{"compound": "SrBi2O4", "system": "atomically thin sheet, strained +1.5% along both in-plane axes", "method": "PBE+D3", "VBM depth below vacuum [eV]": 4.74}
{"compound": "Bi5SbTe9", "system": "sheet", "method": "GGA-PBEsol", "VBM depth below vacuum [eV]": 5.26}
{"compound": "Sb2SeTe2", "system": "atomically thin sheet", "method": "GGA-PBEsol", "remark": "doubtful", "VBM depth below vacuum [eV]": 5.47}
{"compound": "Mo2SeTe3", "system": "sheet", "method": "HSE", "remark": "doubtful", "VBM depth below vacuum [eV]": 5.16}
{"compound": "GeSc2Te4", "system": "atomically thin sheet, +2.4% uniaxial strain along the shortest lattice vector, other dimensions fixed", "method": "WC", "VBM depth below vacuum [eV]": 5.39}
{"compound": "SnPtSe4", "system": "atomically thin sheet, uniaxial strain of +1.2% in the sheet plane, transverse to the shortest primitive vector", "method": "GGA-PBE", "VBM depth below vacuum [eV]": 5.49}
{"compound": "Sn3SSe5", "system": "atomically thin sheet, strained +2% along both in-plane axes", "method": "GGA-PBEsol", "remark": "doubtful", "VBM depth below vacuum [eV]": 6.14}
{"compound": "TiSnF8", "system": "atomically thin sheet", "method": "LAK", "VBM depth below vacuum [eV]": 11.28}
{"compound": "silicon phosphide (SiP)", "system": "atomically thin sheet, at the lattice parameters of GeP", "method": "HSE06@PBE", "VBM depth below vacuum [eV]": 6.13}
{"compound": "ZrSSe", "system": "atomically thin sheet", "method": "LDA", "remark": "doubtful", "VBM depth below vacuum [eV]": 5.87}
{"compound": "GeSe", "system": "sheet, on the lattice of GeS", "method": "GGA-PBE", "remark": "doubtful: it relaxed to a cell whose proportions differ from the given one's by over 8%", "VBM depth below vacuum [eV]": 4.09}
{"compound": "CdPb5O6", "system": "atomically thin sheet", "method": "GGA-PBEsol", "VBM depth below vacuum [eV]": 4.58}
{"compound": "SnGeSb4Te8", "system": "atomically thin sheet, +1.6% in-plane uniaxial strain perpendicular to the shortest lattice vector, other dimensions fixed", "method": "HSE", "remark": "doubtful: the k-points may have missed a band edge, or a crossing of bands", "VBM depth below vacuum [eV]": 5.40}
{"compound": "CaCdCl4", "system": "atomically thin sheet", "method": "GGA-PBEsol", "VBM depth below vacuum [eV]": 8.00}
{"compound": "Sb2S3", "system": "sheet, +2% uniaxial strain in its plane, at right angles to a shortest lattice vector, other dimensions held", "method": "GGA-PBEsol", "VBM depth below vacuum [eV]": 5.40}
{"compound": "GeSSe", "system": "atomically thin sheet, at the lattice parameters of SnSSe", "method": "LDA", "VBM depth below vacuum [eV]": 6.46}
{"compound": "GaSbSe3", "system": "atomically thin sheet", "method": "rev-vdW-DF2", "remark": "doubtful", "VBM depth below vacuum [eV]": 5.24}
{"compound": "bismuth(III) sulfide (Bi2S3)", "system": "atomically thin sheet, strained +1% along both in-plane axes", "method": "HSE", "VBM depth below vacuum [eV]": 6.44}
{"compound": "nickel(II) chloride (NiCl2)", "system": "atomically thin sheet", "method": "GGA-PBE", "VBM depth below vacuum [eV]": 6.64}
{"compound": "MoWS2Te2", "system": "atomically thin sheet", "method": "PBE+rVV10L", "remark": "doubtful", "VBM depth below vacuum [eV]": 4.46}
{"compound": "Cd2AsCl", "system": "atomically thin sheet", "method": "rSCAN", "remark": "doubtful", "VBM depth below vacuum [eV]": 4.54}
{"compound": "indium monotelluride (InTe)", "system": "atomically thin sheet, strained +1% along both in-plane axes", "method": "GGA-PBEsol", "VBM depth below vacuum [eV]": 5.44}
{"compound": "SnO", "system": "sheet, +0.8% biaxial strain in its plane", "method": "HSE06@PBE", "VBM depth below vacuum [eV]": 6.03}
{"compound": "Hf2ZrS4Se2", "system": "atomically thin sheet, +3.2% uniaxial strain along the shortest lattice vector, other dimensions fixed", "method": "GGA-PBEsol", "VBM depth below vacuum [eV]": 6.12}